1. Ru₃Sr₂O₈ (C2/m), neutral Ru vacancy defect (VRu) (site 2 of 2), 26-site supercell, all Δμ = 0 relative to the elemental phases: r²SCAN+rVV10 (remark: doubtful: it includes the strain energy of another functional's geometry) E_f 1.81 eV
2. AlGa₇As₂Sb₆ (Cm), neutral O interstitial (Oᵢ), 32-site supercell, all Δμ = 0 relative to the elemental phases: HSE06 (remark: doubtful: it includes the strain energy of another functional's geometry) E_f -1.78 eV
3. VCsS₂O₈ (P-3), neutral Li interstitial (Liᵢ), 36-site supercell, all Δμ = 0 relative to the elemental phases: HSE06 (remark: doubtful: it includes the strain energy of another functional's geometry) E_f -1.39 eV
4. NiSe2, neutral Ni-on-Se antisite in a sheet, 36-atom cell, Se-rich: r2SCAN E_f 2.55 eV
5. Zn₃CuAgLa (P-6m2), neutral Zn vacancy defect (VZn), 36-site supercell, all Δμ = 0 relative to the elemental phases: PBEsol E_f 1.37 eV
6. AgBSe2, neutral Ag vacancy in a sheet, 32-atom cell, from the pure elements: r2SCAN (remark: doubtful: it includes the strain energy of another functional's geometry) E_f 0.83 eV
7. Zn₄Cd₄S₅Te₃ (P3m1), neutral Te vacancy defect (VTe) (next to 4 Zn), 48-site supercell, all Δμ = 0 relative to the elemental phases: r²SCAN+D3(BJ) (remark: doubtful: it includes the strain energy of another functional's geometry) E_f 3.68 eV
8. Nb₂ZrN₃ (P-6m2), neutral N vacancy defect (VN) (site 1 of 3), 48-site supercell, all Δμ = 0 relative to the elemental phases: MACE-MPA-0 (machine-learned potential) E_f 2.18 eV
9. MgBaGe (P2₁3), neutral Mg self-interstitial (Mgᵢ), 24-site supercell, all Δμ = 0 relative to the elemental phases: r²SCAN+D3(BJ)-ATM (remark: doubtful: it includes the strain energy of another functional's geometry) E_f 2.28 eV
10. Ni₆SrP₂ (P4/mmm), neutral P vacancy defect (VP), 36-site supercell, all Δμ = 0 relative to the elemental phases: r2SCAN E_f 2.81 eV
11. ScGaN2 (R-3m), neutral Ga-on-Sc antisite, 28-atom cell, from the pure elements: HSE06 (remark: doubtful: it includes the strain energy of another functional's geometry) E_f 3.98 eV
12. Ti2W2C3 (R3m), neutral W-on-Ti antisite (6-fold site), 28-atom cell, from the pure elements: MS1 (remark: doubtful: it includes the strain energy of another functional's geometry) E_f 1.72 eV
13. MoTi (Pmmn), neutral Ti antisite on the Mo site (TiMo) (8-fold site), 32-atom simulation cell, Ti-rich chemical potentials: SevenNet-l3i5 (machine-learned potential) E_f 0.10 eV
14. Hf₂MgO₅ (Cmc2₁), neutral O vacancy defect (VO) (site 3 of 5), 32-site supercell, all Δμ = 0 relative to the elemental phases: SevenNet-0 (machine-learned potential) E_f 7.39 eV
15. TiHf₇C₈ (P4/mmm), neutral C vacancy defect (VC) (site 2 of 4), 32-site supercell, all Δμ = 0 relative to the elemental phases: AM05 (remark: doubtful: it includes the strain energy of another functional's geometry) E_f 1.53 eV
16. AlHfSr₂O₆ (Fm-3m), neutral Hf vacancy defect (VHf), 40-site supercell, all Δμ = 0 relative to the elemental phases: PET-OMAD-S (machine-learned potential) E_f 16.98 eV
17. Al₃Ga₅As₄Sb₄ (Cm), neutral As antisite on the Sb site (AsSb) (site 3 of 4), 32-site supercell, all Δμ = 0 relative to the elemental phases: LDA (remark: doubtful: it includes the strain energy of another functional's geometry) E_f -0.40 eV
18. UCs₂Br₆ (Fm-3m), neutral Cs vacancy defect (VCs), 36-site supercell, all Δμ = 0 relative to the elemental phases: SevenNet-0 (machine-learned potential) E_f 2.57 eV
19. Al₆CuPd₅ (P2/m), neutral Pd antisite on the Al site (PdAl) (8-fold site), 24-site supercell, all Δμ = 0 relative to the elemental phases: r2SCAN (remark: doubtful: it includes the strain energy of another functional's geometry) E_f 0.48 eV
20. Ba3Pt7Pd2 (C2/m), neutral Pt vacancy (7-fold site), 36-atom cell, from the pure elements: PBEsol E_f 1.75 eV
21. Ag₂PtRhBa₈ (P2/m), neutral Ag vacancy defect (VAg), 24-site supercell, all Δμ = 0 relative to the elemental phases: r2SCAN E_f 0.32 eV
22. Pt₃Y₈PSe₄ (R-3m), neutral P antisite on the Pt site (PPt), 32-site supercell, all Δμ = 0 relative to the elemental phases: HSE06 (remark: doubtful: it includes the strain energy of another functional's geometry) E_f -1.55 eV
23. Pd₆SrSi₄ (P-6m2), neutral Pd vacancy defect (VPd) (11-fold site), 33-site supercell, all Δμ = 0 relative to the elemental phases: r2SCAN E_f 2.03 eV
24. Ga₄PAsSb₂ (Amm2), neutral Ga self-interstitial (Gaᵢ), 32-site supercell, all Δμ = 0 relative to the elemental phases: SevenNet-0 (machine-learned potential) E_f 1.31 eV